Hf0.5Zr0.5O2:(Ta,N) in the polar Pca2₁ phase, 3.12% cation-site Ta and 1.56% anion-site N, stress-free, one quasi-random Zr16Hf15TaO63N cell
functional: DFT (r2SCAN)
remark: not checked against measurements
mean electronic dielectric constant: 4.96

strontium-doped HfO2, monoclinic P21/c polymorph, 3.12% cation-site substitution, 1.56% of O sites vacant as compensation, stress-free, one quasi-random Hf31SrO63 cell
functional: DFT (PBEsol)
remark: not checked against measurements
mean electronic dielectric constant: 4.89

monoclinic Hf0.5Zr0.5O2, space group P21/c, with Ce substituted on 3.12% of the cation sublattice, stress-free, one quasi-random Zr16Hf15CeO64 cell
functional: r²SCAN+rVV10
remark: not checked against measurements
mean electronic dielectric constant: 4.81

polar orthorhombic (space group No. 29) ZrO2 co-substituted with Y (6.25% of cation sites) and Ti (3.12% of cation sites) plus compensating O-site vacancies (1.56% of O sites), stress-free, one quasi-random Zr29Y2TiO63 cell
functional: DFT (LDA)
remark: not checked against measurements
mean electronic dielectric constant: 5.45